r2SCAN with spin-orbit coupling in second variation gives FeIn3O6 (space group P-6m2) a magnetocrystalline anisotropy constant K (r2SCAN) of 0.57 MJ/m³, a magnetocrystalline anisotropy energy per magnetic atom (r2SCAN) of 0.453 meV and an orbital magnetic moment of the most magnetic atom (r2SCAN) of 0.015 Bohr magnetons.
r2SCAN gives NaO6TaW (space group Imma, no. 74) a V/N of 15 Å^3/atom.
PBEsol+DMFT at 600 K with a fixed double counting gives Ti2Mn3Ge3O (space group P63/mcm) (double counting: fixed, kelvin: 600) a magnetic-ion share of the DMFT DOS at the gap edge where that share is smaller (0 if gapless or if a wide band sets the gap) of 0.0 %.
HSE06 predicts that AlH6Y (space group R-3m, no. 166) has a theoretical minimum direct band gap of 3.77 eV, a density of 3.02 g/cm^3 and an energy above the convex hull of competing phases of 41 meV per atom.
r2SCAN predicts that Al2BePr (space group Cmcm, no. 63) has a formation energy from the elements of -0.3 eV per atom.
r2SCAN predicts that In3NaSe4 (space group I422, no. 97) has a magnetization M of 0.0 μB per atom.
r2SCAN predicts that CuRhTi3 (space group I4mm, no. 107) has a site magnetic moment (max.) of 0.60 Bohr magnetons, a volume magnetization μ0M of 0.00 T, an absolute value of the spin polarization at EF of 0.0 % and a ferromagnetic stabilization energy relative to the lowest competing magnetic order of -3 meV per magnetic atom.
LDA gives AgF6Li2 (space group P4_2/mnm, no. 136) (compare: mixture) a V_LDA of 10.41 Å^3/atom, an energy of formation ΔEf (DFT-LDA) of -2.000 eV per atom and a maximum local magnetic moment (LDA) of 0.24 Bohr magnetons.